DFT results

| Formula | Space group | System | Method | Remark | Result |
|---|---|---|---|---|---|
| monoclinic HfO2 | P21/c | W on Hf's site, charge -2, spin 1, about C1 symmetry, nucleus: O with 2 Hf at 2.00 to 2.09 Å and 1 W at 2.03 Å, 2.03 Å from the atom with the most spin | DD-PBE0 on HSE06 geometries | this charge is never the stable one | isotropic ¹⁷O hyperfine coupling a 2.94 MHz; axial ¹⁷O hyperfine coupling b (A∥ = a + 2b) 2.33 MHz; quadrupole coupling eQVzz/h of ¹⁷O -2.40 MHz; net spin on the atom (in its Voronoi cell) 0.081 electrons |
| second transition state in the aqueous cleavage of the Si-C bond of Si(OH)F2-CH3 (a cluster model of a low-k organosilicate) by HF2⁻ | - | 3 further explicit waters, etchant at 1 mol/L, associative path; at this point: Si-F forms and H transfer | ωB97M-V/SMD//B3LYP-D4 | - | Si-C Wiberg bond order (bond to the leaving group) 0.73; intrinsic atomic orbital charge on the central Si 1.87 e; intrinsic atomic orbital charge on the leaving C -0.93 e; Si-F Wiberg bond order (forming bond) 0.19 |
| amorphous InGaZnO4 | - | reaction Ga-O + H2 → Ga-H + H-O of one molecule with one Ga-O bond, at one 1.89 Å bond picked for a low transition state, with the attacked Ga bonded to 5 O, and the leaving O to 2 Ga and 1 Zn at angles of 96° and 149° to the bond, at the transition state | r2SCAN+rVV10 | a learned potential made the glass; other bonds change too; reducing the cations instead may be far more favourable; the attacked bond doesn't fully break | Bader charge of the attacked Ga 1.92 e; Bader charge of the leaving O -1.21 e; Bader charge of the molecule's attacking H -0.30 e; Bader charge of the transferred H 0.27 e |
| cubic Y2O3 | #206 | N incorporated on the O sublattice, charge +2, spin 1/2, about C1 symmetry, nucleus: Y with 6 O at 2.16 to 2.56 Å, 3.43 Å from the atom with the most spin, mean of 2 alike | HSE06 hybrid DFT | - | net spin on the atom (in its Voronoi cell) 0.004 electrons; net s spin on the atom (in its PAW sphere) 0.001 electrons; net p spin on the atom (in its PAW sphere) 0.004 electrons; net d spin on the atom (in its PAW sphere) 0.002 electrons |